Simulation summary

r²SCAN run on amorphous ternary oxide containing indium and zinc in a mole ratio of 5 to 1, In atom (bonded to 5 O; 3.87 Å from the defect) at an O vacancy holding one H (charge +1; as H on metal; the missing O was bonded to 3 In; nearest metals In at 1.9 Å, In at 2.0 Å, In at 2.1 Å, In at 3.6 Å and In at 3.7 Å) (remark: not checked against measurements; a learned potential made the glass; without the cell's charged background, about 0.2 eV higher per unit of positive charge; with the core hole its sign may differ) finished: In 1s XPS binding energy shift (initial-state approximation) referenced to the mean of all In sites in the defect-free film = 0.21 eV, In 1s binding energy shift in the initial-state approximation, relative to the same atom without the defect = -0.01 eV
r²SCAN run on amorphous ternary oxide containing indium and gallium in a mole ratio of 1 to 1, In atom (bonded to 6 O; 3.68 Å from the defect) at an O vacancy with one H 4.3 Å away (charge -1; as H on metal; the missing O was bonded to 1 In and 2 Ga; the metals nearest to the vacant site are Ga at 1.6 Å, Ga at 1.7 Å, In at 1.8 Å, Ga at 2.7 Å and Ga at 4.2 Å) (remark: not checked against measurements; a learned potential made the glass; metals trap two of the electrons, and in HSE06 such forms are almost never as stable as charge +1; without the cell's charged background, about 0.2 eV higher per unit of positive charge; with the core hole its sign may differ) finished: In 1s XPS binding energy shift (initial-state approximation) referenced to the mean of all In sites in the defect-free film = -0.10 eV, In 1s binding energy shift in the initial-state approximation, relative to the same atom without the defect = -0.08 eV
r²SCAN run on a-InGaZnO (In:Ga:Zn = 4:1:1), In atom (bonded to 7 O; 3.80 Å from the defect) at interstitial H (charge -1; as H on metal; nearest metals Zn at 1.8 Å, In at 1.8 Å, Zn at 3.2 Å, Ga at 3.4 Å and Ga at 3.7 Å) (remark: not checked against measurements; a learned potential made the glass; usually not the lowest form at this charge; includes a lasting rearrangement of the glass; without the cell's charged background, about 0.2 eV higher per unit of positive charge; with the core hole its sign may differ) finished: In 1s XPS binding energy shift (initial-state approximation) referenced to the mean of all In sites in the defect-free film = 0.05 eV, In 1s binding energy shift in the initial-state approximation, relative to the same atom without the defect = 0.01 eV
r²SCAN run on amorphous ternary oxide containing indium and gallium in a mole ratio of 3 to 1, In atom (bonded to 5 O; to 6 O without the defect; 2.38 Å from the defect) at an O vacancy holding two H (charge +2; as one H on metal and a hydroxyl; the missing O was bonded to 3 In and 1 Ga; nearest metals Ga at 2.0 Å, In at 2.1 Å, In at 2.2 Å, In at 2.4 Å and In at 3.6 Å) (remark: not checked against measurements; a learned potential made the glass; without the cell's charged background, about 0.2 eV higher per unit of positive charge; with the core hole its sign may differ) finished: In 1s XPS binding energy shift (initial-state approximation) referenced to the mean of all In sites in the defect-free film = 0.21 eV, In 1s binding energy shift in the initial-state approximation, relative to the same atom without the defect = 0.24 eV